Crystal	Symmetry	Case	Theory	Remark	Result
titanium mononitride	Fm-3m, #225	P trapped at a vacancy of N, P at a site neighboring 6 Ti	r²SCAN	not checked against measurements; the small cell strains the interstitial, raising its energy	binding energy of interstitial P to the vacancy (positive if they attract, without zero-point energy) 6.97 eV; binding energy of interstitial P to the vacancy (positive if they attract, with zero-point energy) 6.97 eV
cobalt monosilicide	P213, #198	P trapped at a vacancy of Co, P coordinated by 6 Co and 4 Si, one Si displaced from its lattice site onto the Co sublattice	r²SCAN+rVV10 on rescaled r²SCAN geometries	not checked against measurements	binding energy of interstitial P to the vacancy (positive if they attract, without zero-point energy) 3.50 eV; binding energy of interstitial P to the vacancy (positive if they attract, with zero-point energy from r2SCAN) 3.51 eV
AlOs	Pm-3m, #221	P trapped at a vacancy of Al, P adjacent to 8 Os and 6 Al	r²SCAN+rVV10 on rescaled r²SCAN geometries	not checked against measurements; the lone vacancy reconstructs, with one Os atom moved from its own site to a site of Al	binding energy of interstitial P to the vacancy (positive if they attract, without zero-point energy) 6.72 eV; binding energy of interstitial P to the vacancy (positive if they attract, with zero-point energy from r2SCAN) 6.77 eV
hafnium mononitride	Fm-3m, #225	P trapped at a vacancy of N, P at a site neighboring 6 Hf	r²SCAN	not checked against measurements; the small cell strains the interstitial, raising its energy	binding energy of interstitial P to the vacancy (positive if they attract, without zero-point energy) 5.82 eV; binding energy of interstitial P to the vacancy (positive if they attract, with zero-point energy) 5.82 eV